DFT results

| formula | functional | remark | standard deviation over sites of the energy difference ΔE (hydroxyl adjacent to two trapped electrons minus hydride) at charge -1 [eV] |
|---|---|---|---|
| interstitial H in non-crystalline In-Sn oxide of metal ratio In:Sn = 1:1 | r²SCAN | a learned potential made the glass; not checked against measurements; some of its traps are shallow in r2SCAN, and may ionise in a larger cell | 0.51 |
| interstitial H in non-crystalline In-Ti oxide of metal ratio In:Ti = 5:1 | HISS | a learned potential made the glass; not checked against measurements; some of its traps are shallow in r2SCAN, and may ionise in a larger cell | 0.44 |
| interstitial H in non-crystalline Sn-Zn oxide of metal ratio Sn:Zn = 1:1 | r²SCAN | a learned potential made the glass; not checked against measurements; some of its traps are shallow in r2SCAN, and may ionise in a larger cell | 0.27 |